Calculated properties

compound  symmetry  case  theory  E_surf [J/m2]
ZnMg2O3  Immm  (001) facet, 13.5 Å film  rigid-ion Morse (force field)  1.99